According to r2SCAN on HSE06 geometries, F at the N position in GaN (charge +1, spin 1/2, about Cs symmetry, nucleus: Ga with 3 N at 1.95 Å, with the most spin) (remark: this charge is never the stable one; the isotropic part lacks core polarization; in a test radical the isotropic part was over 25% off the all-electron value) has a ⁶⁹Ga isotropic hyperfine coupling of 1863 MHz and an axial hyperfine coupling constant b of ⁶⁹Ga (with A∥ = a + 2b) of 84.8 MHz.